DFT results

- B6P (R-3m): r2SCAN magnetic moment 0.00 μ_B/atom
- orthorhombic Ag1 As1 Rb2 S4 (No. 70): r2SCAN average volume per atom 30.7 Å³/atom
- monoclinic In1 Ir2 O6 (No. 11): SCAN magnetic moment 0.00 μ_B/atom
- triclinic Bi7 Cr1 S48 Sb24 (No. 1): r²SCAN+rVV10 (remark: the magnetic order is undecided) magnetic moment 0.04 μ_B/atom
- monoclinic In2 O7 V2 (No. 12): HSE06 calculated minimum vertical gap between the valence and conduction bands 1.28 eV
- (011̄2) trigonal Co2 Ga3 surface (No. 164): r2SCAN work function φ 4.67 eV
- BiIn3Te2 (I4/mmm), (211) surface: RPBE work function φ 4.29 eV
- α-Al₄SiC₄: G0W0 with the Wannier-Mott model (from r²SCAN) (remark: with the binding by the Wannier-Mott model) lowest direct excitonic transition energy from G₀W₀ and the Bethe–Salpeter equation 2.85 eV